Simulation summary

We ran MS2 on neutral V(In) in CuInSSe (Pmm2, No. 25) (32 atoms per supercell, pure elements as reference) (remark: doubtful: it includes the strain energy of another functional's geometry) and found that its formation enthalpy is 2.46 eV.
We ran PET-MAD-S 1.6 (machine-learned potential) on a neutral Te vacancy (next to 2 Pd, 1 Pt and 1 Te) in PtPdTe4 (P21/c) (24-atom cell, from the pure elements) and found that its formation enthalpy is 0.83 eV.